Calculated properties

CsMgN₃O₆ [R3]
functional: MACE-MPA-0 (machine-learned potential)
remark: without LO-TO splitting
top zone-centre optical mode: 1404 cm⁻¹

intermetallic MgCo₂In [Fm-3m]
functional: SevenNet-l3i5 (machine-learned potential)
remark: without LO-TO splitting
top zone-centre optical mode: 233 cm⁻¹

RuCu8 [I4/mmm], on the lattice of RuNi8
functional: MACE-MPA-0 (machine-learned potential)
remark: without LO-TO splitting
top zone-centre optical mode: 259 cm⁻¹

Sn₂GeSi₉ [P3m1]
functional: SevenNet-l3i5 (machine-learned potential)
remark: without LO-TO splitting
top zone-centre optical mode: 428 cm⁻¹

intermetallic CaMgLaGa [F-43m]
functional: PET-OMat-S (machine-learned potential)
remark: without LO-TO splitting
top zone-centre optical mode: 200 cm⁻¹

ordered GaTe₀.₅Se₀.₅ [P-6m2], +1.2% uniaxial deformation along [11-20]
functional: HSE06+D3
remark: without LO-TO splitting
top zone-centre optical mode: 298 cm⁻¹

intermetallic MgHfPtZn [F-43m]
functional: PET-OMat-S (machine-learned potential)
remark: without LO-TO splitting
top zone-centre optical mode: 259 cm⁻¹

LiMgPtAs [F-43m], on the lattice of LiMgPtSb
functional: DFT (r2SCAN)
remark: without LO-TO splitting
top zone-centre optical mode: 287 cm⁻¹